Computed values

Within RPBE//rev-vdW-DF2, HCOOH* → COOH* + H* on EtCp-precovered Ru(0001) (1.9 EtCp/nm²) (1.59 nm² cell) (remark: any barrier to entering the layer is left out) is found to have an apparent activation barrier, referenced to the gas-phase reactant of 0.93 eV.
Within r²SCAN+rVV10//rev-vdW-DF2, *MoO2Br2 → *MoOBr2 + *O on NH*-precovered Mo(110), 7.1 NH* nm⁻² (1.12 nm² cell) (remark: the same calculation in rev-vdW-DF2 missed its lab check on clean surfaces' barriers; the layer has a lower arrangement that the search missed; the layer rearranges into a higher form than its reference, and a lower one may exist; the search may have missed a lower arrangement of the layer) is found to have an apparent activation barrier, referenced to the gas-phase reactant of -4.86 eV and a coverage-induced shift of the transition-state energy from its clean-surface value, both relative to the gas phase of 0.85 eV.
*CH3CH2OH → *CH3CHOH + *H on CO*-precovered Rh(111), 9.9 CO* nm⁻² (1.01 nm² cell) was studied in optB88-vdW//rev-vdW-DF2 (remark: the same calculation in rev-vdW-DF2 missed its lab check on clean surfaces' barriers; the barrier may be too high, as the path starts above the reactants' lowest state; the barrier may be too low, as DFT didn't follow the whole path; any barrier to entering the layer is left out), where its apparent activation barrier, referenced to the gas-phase reactant equals -0.21 eV.